- Sc4GaAl2N7 (Cm), Pb substituting for Sc (site 3 of 4), 1 in 12: DFT-HSE06 calculated largest gap near E_F 2.122 eV, calculated energy of the lowest unoccupied state relative to the highest occupied state 0.000 eV
- (0001)-oriented Ti3W4 surface (R-3m), 6.3 Å slab: HSE12s calculated band-gap energy 0.00 eV
- (001)-oriented Sc6Rh5Ge surface (Immm), 13.7 Å slab: PET-MAD-S 1.6 (machine-learned potential) surface energy σ 1.77 J/m2
- SrGeTeO6 (P312), (11-20) surface, 10.2 Å film: DFT (LDA) (remark: doubtful: it includes the strain energy of another functional's geometry) surface energy σ 1.50 J/m2
- SrTl2SnCl6 (R3): DD-RSH-CAM calculated largest gap near E_F 5.493 eV, calculated energy of the lowest unoccupied state relative to the highest occupied state 5.493 eV
- (100)-oriented Ru3Ir surface (Imm2), 4.1 Å slab: DFT-PBEsol work function φ 4.71 eV
- Ga2SeS (R-3m): BEEF-vdW calculated largest gap near E_F 0.929 eV, calculated energy of the lowest unoccupied state relative to the highest occupied state 0.929 eV
- La2SnI2 (P-3m1): rVV10 calculated energy of the lowest unoccupied state relative to the highest occupied state 0.150 eV
- (001)-oriented CrGe2 surface (Pnma), 4.1 Å slab: DFT-PBEsol surface energy σ 1.87 J/m2
- (001)-oriented Ti2Au surface (I4/mmm), 22.3 Å slab: DFT-HSE06 (remark: doubtful: it includes the strain energy of another functional's geometry) surface energy σ 3.22 J/m2
- (10-10)-oriented CaCu2Si surface (P63/mmc), 10.5 Å slab: MGGAC (remark: doubtful) near-Fermi-level density of states (DOS, window half-width ≈ 0.2 eV) 0.389 states/eV per atom
- CaPb4S5 (Immm), neutral Ca-on-Pb antisite (site 2 of 2), 30-atom cell, from the pure elements: DFT-PBEsol E_form -3.20 eV
- zinc-blende ZnTe: DD-RSH-CAM calculated largest gap near E_F 2.578 eV, calculated energy of the lowest unoccupied state relative to the highest occupied state 2.578 eV [measured: band gap = 2.2 eV (cubic, 298 K)]
- IrNi2RuCu2 (C2/m): DFT-PBEsol E_f 0.10 eV per atom
- Pd7Au2 (C2/m): DFT-r2SCAN bulk modulus B 177 GPa
- CsAc2F7 (Cmmm), (100) surface, 3.9 Å film: r²SCAN+SOC (remark: doubtful: it includes the strain energy of another functional's geometry) surface energy σ 0.45 J/m2
- ZrTiNi2Ge4 (P4mm): DFT-PBEsol near-Fermi-level density of states (DOS, window half-width ≈ 0.4 eV) 0.669 states/eV per atom
- cadmium diarsenide (CdAs2) (I4122), substitutional Ta impurity at the Cd site, 1/8 substitution: MS2 (remark: doubtful: the moment doesn't fit the electron count, so bands are partly filled on this k-mesh) calculated energy of the lowest unoccupied state relative to the highest occupied state 0.000 eV
- InMnF3 (C2/m): r²SCAN+rVV10 (remark: not the ground state; doubtful: it includes the strain energy of another functional's geometry) E_f -2.40 eV per atom
- HfAuAg (I4mm), neutral Ag vacancy, 27-atom cell, μ_i = μ_i(pure element): DFT-HSE06 (remark: doubtful: it includes the strain energy of another functional's geometry) E_form 0.94 eV
- (110)-oriented Hf3Zr2CN4 surface (I4/mmm), 4.5 Å slab: DFT-PBEsol calculated band-gap energy 0.00 eV
- (101)-oriented rutile vanadium(IV) oxide surface (P42/mnm), 4.8 Å slab: PBEsol+SOC (remark: doubtful: it includes the strain energy of another functional's geometry) surface energy σ 0.93 J/m2
- Zr4Ta2Si3C2 (C2): DFT-PBEsol v_t (polycrystal) 2.519 km s⁻¹, elastic Debye temperature θ_D 330.2 K
- CaSn3GeO9 (C2): rigid-ion Morse (force field) (remark: doubtful: it relaxed to a cell whose proportions differ from the given one's by over 8%) highest Gamma-point phonon wavenumber of the calculated cell 868.4 1/cm, mixing energy relative to CaGe4O9 and CaSn4O9 in the C2 structure 68.59 meV per atom